Within r²SCAN+rVV10, the etch step F2(g) → F (on 1 O and 1 Ti) + F (on 1 Ti) (F2 breaking its F-F bond) on bare TiO₂-terminated tetragonal SrTiO₃(001) (in-plane supercell area: 1.21 nm2) (remark: not checked against measurements; no saddle was found) is found to have an activation energy from the initial state of 0.00 eV.
the gas-phase dissociation Si(nBu)Cl3 → Si(nBu)Cl2 + Cl was studied in B2GP-PLYP-D3(BJ)//ωB97X-D3(BJ) (remark: not checked against measurements), where its bond dissociation energy (BDE) at 0 K equals 4.74 eV.
NH₃/Si(111):H, with each top-layer Si bonded to a single H (non-dissociative adsorption, θ = 0.87 nm⁻²) was studied in RPBE-D3//r²SCAN+rVV10 (remark: not checked against measurements), where its adsorption energy (negative if bound) equals -0.10 eV.
A C atom (in C8H21N2Si; bonded to 3 H and C; one of 6 alike) of reacted SiH2(NHtBu)2 (split into C8H21N2Si (on Co and Si) and H (on Co and Si)) on pristine CoSi₂(111) terminated by a complete Si–Co–Si triple layer (coverage 0.91 × 10¹⁴ cm⁻²) was studied in PBEsol ΔSCF on r²SCAN+rVV10 geometries (remark: its lab check passed, but had no case like this; other products may be lower), where its binding energy Eb of the carbon 1s level with respect to the Fermi energy after calibration to one experimental line equals 284.71 eV.
Within RPBE on rescaled r²SCAN geometries, a suspended 1.64 nm diameter [111]-oriented nanowire of molybdenum [Im3̄m] (periodic cell containing 37 atoms) (remark: not checked against measurements) is found to have a formation energy per atom relative to the parent bulk crystal at 0 K of 0.666 eV per atom and a (E − E_bulk)/A at 0 K (A the nominal surface area) of 2.76 J m-2.
the second transition state in the aqueous cleavage of the Si-N bond of SiF3-NH2 (a cluster model of silicon nitride) by HF (3 further explicit waters, etchant at 1 mol/L, associative path; at this point: H transfer) was studied in ωB97M-V/SMD//B3LYP-D4, where its Si–N(leaving group) Wiberg bond index equals 0.67, its IAO charge on the central Si atom equals 2.03 e and its leaving N atom charge (IAO) equals -0.96 e.
self-trapped holes (a peroxide at charge +2) in amorphous In-Ga oxide (In:Ga = 1:1) (on atoms within a few Å of an O site at the top of the valence band, originally bonded to Ga at 1.87 Å, In at 2.04 Å, In at 2.23 Å, Fermi level at the conduction band minimum, against the perfect film) was studied in HSE06 (relaxed in HSE06) (remark: a learned potential made the glass; not checked against measurements, and a related check on crystals missed; one site in one model), where its formation energy of the defect in the +2 charge state equals 2.37 eV.
The reaction Hf(NEtMe)4 → HfC12H32N4(H)* (in which the surface's O-H bond parts, with what it took from the surface in brackets; Hf(NEtMe)4 = tetrakis(ethylmethylamido)hafnium) at a full inhibitor layer of trimethoxy(propyl)silane (bound by Si(nPr)(OMe)3 + H* → SiC5H13O2* + CH4O; 2.5 per nm²), less one molecule per cell, on amorphous HfO₂ surface with an OH density of 6.7 nm⁻² (cell footprint 1.19 nm², gas pressure set to 10 Pa) was studied in transition-state theory on r²SCAN+rVV10 (remark: not checked against measurements; crowded by its periodic images; one patch of a glass that a learned potential made; with estimated vibrations), where its log10(ν / s⁻¹) of the reaction out of the adsorbed state at 250 °C equals 11.1 and its base-10 logarithm of the unimolecular rate constant from the adsorbed state in s⁻¹ at 250 °C equals 8.4.
An O atom (bonded to 2 In and 2 Zn at 1.84 to 2.12 Å) in amorphous 1:1:2 indium-gallium-zinc oxide (pristine structure from quench run 2) was studied in r2SCAN (remark: such values missed their lab check; a learned potential made the glass), where its ¹⁷O quadrupole coupling constant (C_Q) equals 2.16 MHz and its quadrupole asymmetry parameter η equals 0.86.
the bond scission of adsorbed AlHCl₂ that gives AlHCl* and Cl* on rhodium (111) was studied in rev-vdW-DF2 (remark: this method missed its lab check), where its reaction barrier measured from the adsorbed reactant equals 0.17 eV and its transition-state energy relative to the gas-phase reactant equals -2.69 eV.
Within rev-vdW-DF2, the splitting of surface-bound C₂H₂ into 2 surface-bound CH fragments on iridium(111) with a pre-existing silicon coverage of 16.5 atoms per nm² (periodic surface cell of 1.03 square nanometres) (remark: this method missed its lab check on clean surfaces' barriers; the layer has a lower arrangement that the search missed; the surface itself rearranges; the layer is metastable) is found to have a transition-state energy relative to the gas-phase reactant of -1.46 eV.
Within r2SCAN, H at an interstitial site (Hᵢ) in beta-trisilicon tetranitride [P6₃/m] (net spin moment: 1 μB for charge 0, 0 μB for charge -1, metastable defect configuration for charge -1) (remark: one charge is never the lowest (negative U); such energies were too low in their lab check) is found to have a vertical luminescence energy for conduction-band electron capture, initial defect charge 0 of 1.19 eV, a vertical electron photoionization energy of the defect in charge state -1 of 4.66 eV, a vertical PL energy, valence band hole captured by the defect at q = -1 of 0.33 eV and a vertical optical ionization energy, hole to the valence band, initial charge state 0 of 3.80 eV.
Within LAK on r²SCAN geometries, an O atom (bonded to 1 Ga and 3 Zn; 3.24 Å from the defect) at an O vacancy (charge +2; the missing O was bonded to 1 In and 3 Zn; nearest metals Zn at 2.2 Å, In at 2.4 Å, Zn at 2.8 Å, Ga at 3.0 Å and Zn at 3.0 Å) in amorphous 1:3:6 indium-gallium-zinc oxide (remark: such values missed their lab check; a learned potential made the glass) is found to have a ¹⁷O quadrupole coupling constant (C_Q) of 2.33 MHz.
the gas-phase dissociative ionization e⁻ + WF(OH) → W(OH) + F⁺ + 2 e⁻ was studied in PBE0-D3(BJ)//ωB97X-D3(BJ) (remark: not checked against measurements; a ground state's spin is unsure), where its thermodynamic threshold energy at 0 K equals 23.66 eV.
An O atom (neighbours Ga at 1.88 Å (which has 3 O), Ga at 2.03 Å (5 O), Zn at 2.18 Å (3 O), In at 2.23 Å (5 O); 2.46 Å from the defect) at an O vacancy holding one H (charge -1; as H on metal; the missing O was bonded to 2 Ga and 1 Zn; nearest metals Ga at 1.7 Å, Ga at 1.9 Å, Zn at 2.4 Å, Ga at 2.6 Å and Ga at 3.7 Å) in amorphous 2:1:1 indium-gallium-zinc oxide was studied in r2SCAN (remark: such values missed their lab check; a learned potential made the glass; the structure isn't a minimum in HSE06; metals trap two of the electrons, and in HSE06 such forms are almost never as stable as charge +1), where its ¹⁷O quadrupole coupling constant (C_Q) equals -2.79 MHz and its quadrupole asymmetry parameter η equals 0.88.
Within r2SCAN, Lu-doped, O-deficient tetragonal ZrO₂ (P42/nmc) with Lu on 6.25% of cation sites and compensating vacancies on 1.56% of O sites (εxx = εyy = -2% referred to the polar phase's (001) plane, this phase's own lowest-energy orientation, one SQS realization, Zr₃₀Lu₂O₆₃) (remark: the same calculation in r2SCAN+rVV10 missed its lab check) is found to have a mean static relative permittivity at constant strain of 37.5, a static relative permittivity perpendicular to the film plane, strain held fixed, 4-fold axis lying in the plane of 49.4, a lowest principal low-frequency permittivity at constant strain, electronic plus ionic of 20.2, an intermediate principal value of the clamped static dielectric tensor of 42.1 and a largest principal static εr at constant strain of 50.3.
A Zn atom (bonded to 6 O at 1.95 to 2.27 Å) in a-InGaZnO₄ (pristine structure from quench run 7) was studied in LAK on r²SCAN geometries (remark: such values missed their lab check; a learned potential made the glass), where its C_Q (e²qQ/h) of ⁶⁷Zn equals -19.3 MHz.
Within RPBE on r²SCAN+rVV10 geometries, a single Au adatom on freestanding graphene with one C vacancy, lattice expanded 6% in both in-plane directions (remark: not checked against measurements; leaving the opening costs more) is found to have a penetration barrier through the sheet from the landing site of 0.85 eV.
Within PBE0-D3(BJ)//ωB97X-D3(BJ), gaseous BMe(NH2)2 (name: diamino(methyl)borane) (remark: not checked against measurements) is found to have an adiabatic ionisation energy of 8.89 eV.
Within DD-r²SCAN, Al on the N site (AlN) in 2H-aluminium nitride (lowest-energy configuration for each charge state) (remark: not checked against measurements) is found to have a relaxation volume for q = +1, EF at the VBM of 17.8 Å^3, a relaxation volume at charge +1, Fermi level at the bottom of the conduction band of 24.8 Å^3, a formation energy shift per percent of tensile biaxial (001) strain, q = +1, at EF = EV of -271 meV/% and a first derivative of the defect formation energy with respect to tensile strain, [100] uniaxial stress, q = +1, Fermi level pinned at the top of the valence band of -97 meV/%.
Ti(CH₂)(CH₃) adspecies on the Si termination of C54 TiSi₂(111) was studied in optB88-vdW//rev-vdW-DF2 (remark: the same calculation in rev-vdW-DF2 missed its lab check), where its energy of formation from Ti(s), CH₄(g) and H₂(g) equals 0.78 eV.
HfI4 adsorbed on amorphous MoO₃ with 4.1 OH/nm² (model of the native oxide on Mo) (1.46 nm² periodic slab model) was studied in transition-state theory on HSE06-D3(BJ)//r²SCAN+rVV10 (remark: not checked against measurements; includes a rearrangement of the surface; one patch of a glass that a learned potential made), where its Arrhenius activation energy for molecular desorption (250 °C) equals 1.35 eV, its log10(k_des/s⁻¹) for molecular desorption at 150 °C equals 2.1, its log10(k_des/s⁻¹) for molecular desorption at 250 °C equals 5.2, its log10(k_des/s⁻¹) for molecular desorption at 350 °C equals 7.2 and its log10(k_des/s⁻¹) for molecular desorption at 450 °C equals 8.7.
An O atom (in H3O4Ru; bonded to Ru) of reacted RuO4 (split into ORu (on C and Si) and 3 × OH (with H from the slab, on Si)) on hydrogen-terminated 4H-SiC(0001) with a single Si–H bond on every outermost Si atom (coverage 1.02 × 10¹⁴ cm⁻²) was studied in PBEsol ΔSCF on r²SCAN+rVV10 geometries (remark: not checked against measurements; other products may be lower), where its chemical shift ΔEb of the oxygen 1s binding energy relative to oxygen bonded to ruthenium in RuO₄ vapour equals -4.85 eV.
Within PBEsol ΔSCF on r²SCAN+rVV10 geometries, a surface Al atom (bonded to 5 O, and to F of the adsorbate; 1.9 Å below the adsorbate-free surface's top heavy atom) beside intact adsorbed HfF4 on OH-terminated amorphous Al₂O₃ (7.2 OH nm⁻²) (coverage 0.90 × 10¹⁴ cm⁻²) (remark: its lab check passed, but had no case like this; one small patch, and a learned potential made the glass; the surface is metastable, as it has a lower form; a bond of the surface opens) is found to have an Al 2p3/2 core-level shift with respect to the substrate line of 0.61 eV.
Al(C2H5)2(acac) adsorbed on Al/Ni-terminated NiAl(110) (acac: acetylacetonate) was studied in optB88-vdW//rev-vdW-DF2 (remark: the same calculation in rev-vdW-DF2 missed its lab check on binding energies), where its Gibbs adsorption energy within the harmonic approximation at 200 °C and 10 Pa equals 0.48 eV, its Gibbs adsorption energy within the harmonic approximation at 300 °C and 10 Pa equals 0.83 eV and its Gibbs adsorption energy within the harmonic approximation at 400 °C and 10 Pa equals 1.17 eV.
Within harmonic transition-state theory on rev-vdW-DF2, adsorbed RuCl₂(CO)₃ + adsorbed H → adsorbed RuCl(CO)₃ + adsorbed HCl on Ru/Si-terminated CsCl-type RuSi(110) (remark: this method missed its lab check on barriers) is found to have a log10(kf/s⁻¹) at 200 °C, per site at unit coverages of 3.4, a log10(kf/s⁻¹) at 300 °C, per site at unit coverages of 5.2, a log10(kf/s⁻¹) at 400 °C, per site at unit coverages of 6.4 and a log10 of the backward rate constant in site⁻¹ s⁻¹ at 300 °C and unit coverages of 9.6.
Within rev-vdW-DF2//r²SCAN+rVV10, the reaction EtOH → OEt* + H* (by O-H scission; EtOH = ethanol) on clean cobalt (0001) surface (0.84 nm² periodic slab model) (remark: r2SCAN+rVV10 missed its lab check on barriers) is found to have an activation energy from the adsorbed state of 0.82 eV and an apparent activation energy relative to the separated reactants of 0.20 eV.
Within r2SCAN, a free-standing 1.84 nm thick (110) film of CuAl2 [I4/mcm] (17 atomic layers, both faces Al-terminated and cut 1.35 Å above the next Al layer, with 4.9 N atoms/nm² adsorbed in an ordered layer on the top face, 300 K, current along [001], by projection on atomic spheres) is found to have a fraction of the ballistic conductance carried by layer 6 from the top (Al) of 2.7 %, a fraction of the ballistic conductance carried by layer 7 from the top (Cu) of 13.0 %, a fraction of the ballistic conductance carried by layer 8 from the top (Al) of 2.5 %, a fraction of the ballistic conductance carried by layer 9 from the top (Al) of 5.0 %, a fraction of the ballistic conductance carried by layer 10 from the top (Al) of 2.6 % and a fraction of the ballistic conductance carried by layer 11 from the top (Cu) of 13.7 %.
the gas-phase dissociative ionization e⁻ + Nb(NtBu)H → Nb(NtBu) + H⁺ + 2 e⁻ was studied in ωB97M-V//ωB97X-D3(BJ) (remark: not checked against measurements), where its thermodynamic threshold energy at 0 K equals 16.34 eV.
gas-phase ligand exchange between TaCl₅ and BH₃ to form TaHCl₄ and BH₂Cl was studied in PW6B95-D3(BJ)//ωB97X-D3(BJ) (remark: not checked against measurements), where its enthalpy of reaction at 298 K equals 21.9 kJ mol⁻¹.
An ordered monolayer of the thiol C11H24S (R-SH → RS* + H*, R = undecyl, H* on a surface anion) on clean anatase TiO₂(101) surface (molecular coverage 5.17 nm⁻², 2 per periodic cell) was studied in BEEF-vdW on rev-vdW-DF2 geometries (remark: this kind of calculation missed its lab check; such changes were mostly too negative; protons moved, so the layer isn't quite the equation's product), where its ΔΦ (vacuum level shift, no band bending) equals -1.36 eV.
gas-phase dissociative attachment (e + ZrCl₃(OSiH₃) → SiH₃O + ZrCl₃⁻) was studied in CCSD(T)//ωB97X-D3(BJ) (remark: not checked against measurements; a ground state's spin is unsure), where its thermodynamic threshold energy at 0 K equals 4.37 eV.